{"formula": "CuTe2Se2", "sg": "C2/c, no. 15", "xc": "r²SCAN+rVV10", "daylight through a 10 nm film [%]": 25}
{"formula": "CaAu2Zn2Ga", "sg": "P-3m1, no. 164", "xc": "DFT-r2SCAN", "daylight through a 10 nm film [%]": 19}
{"formula": "SrCaSn2", "sg": "P4/mmm", "xc": "DFT-r2SCAN", "daylight through a 10 nm film [%]": 46}
{"formula": "SmAsSe", "sg": "P4/nmm, no. 129", "xc": "DFT-r2SCAN", "daylight through a 10 nm film [%]": 60}
{"formula": "PuS2", "sg": "P4/nmm, no. 129", "xc": "DFT-r2SCAN", "daylight through a 10 nm film [%]": 53}
{"formula": "MgPtZn", "sg": "Imma", "xc": "DFT-r2SCAN", "daylight through a 10 nm film [%]": 35}
{"formula": "AgRhSe4", "sg": "P2/m, no. 10", "xc": "DFT-r2SCAN", "daylight through a 10 nm film [%]": 29}
{"formula": "SrPdZn", "sg": "P-6m2", "xc": "DFT-r2SCAN", "daylight through a 10 nm film [%]": 35}
{"formula": "Sr2IrN", "sg": "I-42d", "xc": "r²SCAN+rVV10", "daylight through a 10 nm film [%]": 47}
{"formula": "BaCuAs2", "sg": "Fmm2", "xc": "DFT-r2SCAN", "daylight through a 10 nm film [%]": 51}
{"formula": "GdSiI", "sg": "P-3m1, no. 164", "xc": "r²SCAN+rVV10", "daylight through a 10 nm film [%]": 56}
{"formula": "TeSeBr", "sg": "Cmcm, no. 63", "xc": "r²SCAN+rVV10", "daylight through a 10 nm film [%]": 43}
{"formula": "NH4Te2", "sg": "I-42m, no. 121", "xc": "r²SCAN+rVV10", "daylight through a 10 nm film [%]": 66}
{"formula": "Sr2PtSbN", "sg": "P4/mmm, no. 123", "xc": "r²SCAN+rVV10", "daylight through a 10 nm film [%]": 42}
{"formula": "VSbO2", "sg": "C2/m", "xc": "r²SCAN+U", "daylight through a 10 nm film [%]": 46}
{"formula": "CaRhN", "sg": "P4/mmm, no. 123", "xc": "DFT-r2SCAN", "daylight through a 10 nm film [%]": 32}
{"formula": "Y4SnGeN2", "sg": "P-6m2, no. 187", "xc": "DFT-r2SCAN", "daylight through a 10 nm film [%]": 30}
{"formula": "Mg2Pt2Sn", "sg": "Immm, no. 71", "xc": "DFT-r2SCAN", "daylight through a 10 nm film [%]": 43}
{"formula": "YIrH5", "sg": "Immm, no. 71", "xc": "DFT-r2SCAN", "daylight through a 10 nm film [%]": 69}
{"formula": "Ag2SbTe", "sg": "Amm2, no. 38", "xc": "DFT-r2SCAN", "daylight through a 10 nm film [%]": 40}
{"formula": "Sr2RhBiN", "sg": "P4/mmm, no. 123", "xc": "r²SCAN+rVV10", "daylight through a 10 nm film [%]": 46}
{"formula": "Sr2PtGa3", "sg": "Fmmm, no. 69", "xc": "DFT-r2SCAN", "daylight through a 10 nm film [%]": 43}
{"formula": "Hg2SnI2", "sg": "Cmmm, no. 65", "xc": "r²SCAN+rVV10", "daylight through a 10 nm film [%]": 49}
{"formula": "H2Te", "sg": "P21/m, no. 11", "xc": "r²SCAN+rVV10", "daylight through a 10 nm film [%]": 74}
{"formula": "Ag2ICl2", "sg": "Immm, no. 71", "xc": "r²SCAN+rVV10", "daylight through a 10 nm film [%]": 81}
{"formula": "BaCuSnP", "sg": "P4/nmm", "xc": "r²SCAN+rVV10", "daylight through a 10 nm film [%]": 49}
{"formula": "Ho2Te5", "sg": "Cmcm, no. 63", "xc": "r²SCAN+rVV10", "daylight through a 10 nm film [%]": 59}